Computed values

Calculations on In4PAs3 [Pmm2] (+3.6% biaxial strain in the (001) plane) with PET-OMat-S (machine-learned potential) yield a lowest optical phonon frequency at Γ (imaginary shown as negative) of 52.03 cm^-1.

With PBE, we obtain for CsCl-type cobalt aluminide (biaxial ε∥ = +1%, (110) plane) a lowest optical phonon frequency at Γ (imaginary shown as negative) of 306.9 cm^-1.

Calculations on AgCuHgI4 [#16] (biaxial ε∥ = +2.4%, (100) plane) with PBE yield a lowest optical phonon frequency at Γ (imaginary shown as negative) of 27.94 cm^-1.

With PET-OMat-S (machine-learned potential), we obtain for InAlSb2 [#160] (shear strain of +4.5% between the [1-100] and [0001] directions) a lowest optical phonon frequency at Γ (imaginary shown as negative) of 36.15 cm^-1.